Computed values

| Formula | Space group | Case | Theory | Result |
|---|---|---|---|---|
| SiC | P6$_3$mc | S_C at the Si-core 30° Shockley partial in the basal plane, 4H polytype, Burgers vector 1/3⟨1-100⟩, line along ⟨11-20⟩, glide plane (0001), core structure: glide set, with its core atoms paired along the line, one defect per 12.3 Å of line | r2SCAN | distance between sulfur and its closest atom in the bulk, charge +2 2.18 Å; Löwdin atomic charge on S in the bulk (q = +2) 0.00 e |
| Si | Fd$\bar{3}$m | sulfur interstitial at the 30° Shockley partial, Burgers vector 1/6⟨112⟩, line along ⟨110⟩, glide plane (111), core structure: glide set, with its core atoms paired along the line, one defect per 15.4 Å of line | r2SCAN | d$_{NN}$(S) at the dislocation core, q = 0 2.13 Å; Löwdin atomic charge of S at the dislocation core (defect charge state 0) -0.25 e; distance from the dislocation core center to the most stable site, q = 0 1.9 Å; excess Voronoi volume, in the undecorated dislocation core, of the lowest-energy site for defect charge 0 4.7 % |
| GaAs | F$\bar{4}$3m | Ga-core undissociated 60° dislocation with S on the As site,, Burgers vector 1/2⟨110⟩, line along ⟨110⟩, glide plane (111), core structure: glide set, with a 5/7 ring and a single period, one defect per 16.0 Å of line | r2SCAN | distance between sulfur and its closest atom in the bulk, charge +1 2.49 Å; Löwdin atomic charge on S in the bulk (q = +1) -0.10 e |
| GaN | P6$_3$mc | sulfur on the nitrogen sublattice at a threading screw dislocation with b = [0001], b = [0001], line direction [0001], lowest-energy core found, one defect every 10.4 Å along the line | r2SCAN | distance between sulfur and its closest atom in the bulk, charge +1 2.26 Å; Löwdin atomic charge on S in the bulk (q = +1) -0.09 e |
| W | Im$\bar{3}$m | S on an interstitial site at the 90° (edge) 1/2⟨111⟩ dislocation, b = 1/2⟨111⟩, line direction ⟨112⟩, slip plane (110), defect spacing of 7.7 Å along the line | PBEsol | nearest-neighbor distance of S at the dislocation core 2.27 Å; Löwdin atomic charge of S at the dislocation core 0.17 e; core-centre distance of the minimum-energy site 1.7 Å; percentage excess in Voronoi volume at its preferred site in the pristine core 7.8 % |
| Ir | Fm-3m | S on Ir's site at the 1/2⟨110⟩ edge dislocation, Burgers vector 1/2⟨110⟩, line along ⟨112⟩, glide plane (111), one defect per 9.4 Å of line | PBEsol | nearest-neighbor distance of S in the bulk 2.36 Å; net charge on the sulfur atom from Löwdin population analysis, in the bulk 0.05 e |
| Mo | Im$\bar{3}$m | S_Mo at the 1/2⟨111⟩ edge dislocation, b = 1/2⟨111⟩, line direction ⟨112⟩, slip plane (110), defect spacing of 7.7 Å along the line | PBEsol | nearest-neighbor distance of S in the bulk 2.55 Å; net charge on the sulfur atom from Löwdin population analysis, in the bulk -0.05 e |